Within MACE-MPA-0 (machine-learned potential), tetragonal I1 La1 O4 Y2 (#123) is found to have a c11 of 165.9 GPa, a c12 of 51.42 GPa, a c13 of 19.43 GPa, a c33 of 73.19 GPa and a c44 of -10.84 GPa.